Calculated properties

[HSE06] Ga2ZnV, (100) surface slab, about 9 Å thick, with Ti for the outermost V: magnetic moment = 0.4 Bohr magnetons per atom
[r2SCAN] Ir4Cr in #87, (001) facet, 7.5 Å film: magnetic moment = 0.4 Bohr magnetons per atom
[HSE06] GaMn4Hf5 in #123, (110) facet, 8.9 Å film: magnetic moment = 1.2 Bohr magnetons per atom
[HSE06] InZnMoF6 in #149, (11-20) facet, 5.5 Å film: magnetic moment = 0.3 Bohr magnetons per atom
[r2SCAN] ilmenite TiCoO3, (0001) facet, 4.6 Å film: magnetic moment = 0.6 Bohr magnetons per atom
[HSE06] Ag6Rh2NdLa7 in #42: magnetic moment = 0.1 Bohr magnetons per atom
[PBEsol] Mn9SiGe2 in P-3m1: magnetic moment = 1.2 Bohr magnetons per atom
[HSE12s] C15b Ni5Hf: magnetic moment = 0.5 Bohr magnetons per atom
[r2SCAN+rVV10] CoIr in #62, (100) facet, 9.1 Å film: magnetic moment = 1.2 Bohr magnetons per atom
[HSE06] Ca6VSO7 in F-43m: magnetic moment = 0.1 Bohr magnetons per atom
[HSE06] Li3OsO4 in C2/m, (010) surface, 4.3 Å film (remark: not the ground state): magnetic moment = 0.2 Bohr magnetons per atom
[r2SCAN] Ni4Au2Ag3 in C2/m: magnetic moment = 0.2 Bohr magnetons per atom
[HSE12s] Fe5Hf in #216: magnetic moment = 2.1 Bohr magnetons per atom
[LDA] CrPO5 in #85, free-standing 2D crystal, 2 layers: magnetic moment = 0.1 Bohr magnetons per atom
[PBEsol] NiCo2Ir in #187, (11-20) facet, 5.2 Å film: magnetic moment = 1.3 Bohr magnetons per atom
[PBEsol+SOC] GaRh2Mn in #225: magnetic moment = 1.0 Bohr magnetons per atom
[r2SCAN] MnFe3Co in Imm2, (100) surface, 4.8 Å film (remark: doubtful: the cells may differ in a second way, such as a distortion that only some of them made, so their differences needn't come from the stated change): magnetic moment = 2.8 Bohr magnetons per atom
[PBEsol] Co2Fe3Mn in #65: magnetic moment = 2.1 Bohr magnetons per atom
[PBEsol] Cr12Co3Ru in Fm-3: magnetic moment = 0.3 Bohr magnetons per atom
[v2-sregTM] AlNiGd in #189: magnetic moment = 2.4 Bohr magnetons per atom
[HSE06] Fe2Mg in #194, (10-10) facet, 4.1 Å film: magnetic moment = 1.9 Bohr magnetons per atom
[r2SCAN] Ba2RhNi2 in R-3m, (10-10) surface, 3.7 Å film (remark: doubtful: a label or description may not fit the structure that was computed): magnetic moment = 0.3 Bohr magnetons per atom
[GAM] TiCrSiN in #160, (11-20) facet, 8.7 Å film: magnetic moment = 0.7 Bohr magnetons per atom
[LDA] tolbachite (CuCl2) in #12, free-standing 2D crystal, 2 layers: magnetic moment = 0.1 Bohr magnetons per atom
[HSE06] Ni5Pd in #187, (11-20) facet, 3.8 Å film: magnetic moment = 0.9 Bohr magnetons per atom
[PBEsol] Sn2AgLa2, (100) surface slab, about 8 Å thick (on the ordered crystal's own axes), with Ce for the outermost La: magnetic moment = 0.3 Bohr magnetons per atom
[HSE06] GaCo5B2 in #71 (remark: doubtful: it relaxed to a cell whose proportions differ from the given one's by over 8%): magnetic moment = 0.9 Bohr magnetons per atom
[mBEEF] CaRuPb2O6 in P21/c: magnetic moment = 0.2 Bohr magnetons per atom
[vdW-DF-C09] Ir3Co in Imm2, (100) surface, 6.7 Å film: magnetic moment = 0.5 Bohr magnetons per atom
[PBEsol] Fe4TmSi2 in #136, (100) facet, 6.9 Å film: magnetic moment = 0.9 Bohr magnetons per atom
[r2SCAN] Co3RhRu3 in #160, (11-20) facet, 3.9 Å film: magnetic moment = 1.2 Bohr magnetons per atom
[PBEsol] NiCoFeMn in #156: magnetic moment = 0.4 Bohr magnetons per atom [experiment: NiCoFeMn (fcc, Fm-3m): saturation moment per atom 0.19 μB (as-cast, not at 0 K)]